Calculated properties

r²SCAN-D4//ωB97X-D3(BJ) predicts that the dissociative (e,2e) ionization of gas-phase Ir(OH) to OH⁺ and neutral Ir (remark: not checked against measurements) has a thermodynamic threshold energy at 0 K of 16.49 eV.
B2GP-PLYP-D3(BJ)//ωB97X-D3(BJ) gives the gas-phase dissociative electron attachment e⁻ + SiH2(OMe2) → SiH(OMe2)⁻ (as loosely held pieces) + H (remark: not checked against measurements) a thermodynamic threshold energy at 0 K of 2.65 eV.
PBE0-D3(BJ)//ωB97X-D3(BJ) predicts that the gas-phase dissociative electron attachment e⁻ + MoF3 → MoF2 + F⁻ (remark: not checked against measurements) has a thermodynamic threshold energy at 0 K of 2.11 eV.
PBE0-D3(BJ)//ωB97X-D3(BJ) gives the gas-phase DEA reaction AlH₂(OH) + e⁻ → AlH(OH)⁻ + H (remark: not checked against measurements) a thermodynamic threshold energy at 0 K of 2.39 eV.
r²SCAN-D4//ωB97X-D3(BJ) predicts that the gas-phase dissociative ionization e⁻ + (SiH3)2O → SiH3 + SiH3O⁺ (rearranged) + 2 e⁻ (remark: not checked against measurements) has a thermodynamic threshold energy at 0 K of 11.54 eV.
CCSD(T)//ωB97X-D3(BJ) gives O⁺ fragment ion production via e⁻ + TiOF → TiF + O⁺ + 2e⁻ in the gas phase (remark: not checked against measurements; a large triples correction) a thermodynamic threshold energy at 0 K of 20.53 eV.
B2GP-PLYP-D3(BJ)//ωB97X-D3(BJ) gives the gas-phase electron-impact dissociative ionization e + HfF₄(CO) → HfF₄⁺ + CO + 2e (remark: not checked against measurements) a thermodynamic threshold energy at 0 K of 14.60 eV.
PBE0-D3(BJ)//ωB97X-D3(BJ) gives the gas-phase ion-pair formation e⁻ + InMe(NMe2) → In(NMe2)⁺ + CH3⁻ + e⁻ (remark: not checked against measurements) a thermodynamic threshold energy at 0 K of 7.63 eV.
r²SCAN-D4//ωB97X-D3(BJ) predicts that the gas-phase dissociative electron attachment e⁻ + ZrCp2Me2 → ZrCp2Me⁻ + CH3 (remark: not checked against measurements; a ground state's spin is unsure) has a thermodynamic threshold energy at 0 K of 2.23 eV.
r²SCAN-D4//ωB97X-D3(BJ) predicts that the gas-phase ion-pair formation e⁻ + Ir(iPr-amd) → Ir⁻ + iPr-amd⁺ (rearranged) + e⁻ (iPr-amd: N,N'-diisopropylacetamidinato) (remark: not checked against measurements) has a thermodynamic threshold energy at 0 K of 7.30 eV.
r²SCAN-D4//ωB97X-D3(BJ) predicts that the gas-phase dissociative ionization e⁻ + AlCl2(dmae) → AlCl2 + dmae⁺ (rearranged) + 2 e⁻ (dmae: 2-dimethylaminoethoxo) (remark: not checked against measurements) has a thermodynamic threshold energy at 0 K of 10.89 eV.
B2GP-PLYP-D3(BJ)//ωB97X-D3(BJ) gives NO⁻ formation from gaseous Co(CO)₂(NO)(PH₃) by electron-induced ion-pair dissociation, leaving Co(CO)₂(PH₃)⁺ (remark: not checked against measurements) a thermodynamic threshold energy at 0 K of 8.13 eV.
PBE0-D3(BJ)//ωB97X-D3(BJ) gives the gas-phase dissociative ionization e⁻ + Al(SiMe3)Cl2 → AlCl2⁺ + SiMe3 + 2 e⁻ (remark: not checked against measurements) a thermodynamic threshold energy at 0 K of 10.93 eV.
ωB97M-V//ωB97X-D3(BJ) predicts that the gas-phase dissociative electron attachment e⁻ + WO2(OiPr)2 → WO2(OiPr) + OiPr⁻ (remark: not checked against measurements) has a thermodynamic threshold energy at 0 K of 2.99 eV.
B2GP-PLYP-D3(BJ)//ωB97X-D3(BJ) predicts that the gas-phase ion-pair formation e⁻ + GeCl3(Me-amd) → GeCl3⁻ + Me-amd⁺ (rearranged) + e⁻ (Me-amd: N,N'-dimethylacetamidinato) (remark: not checked against measurements) has a thermodynamic threshold energy at 0 K of 7.83 eV.
CCSD(T)//ωB97X-D3(BJ) gives gas-phase dissociative attachment (e + TaCl₃(OH) → OH⁻ + TaCl₃) (remark: not checked against measurements; a ground state's spin is unsure) a thermodynamic threshold energy at 0 K of 3.05 eV.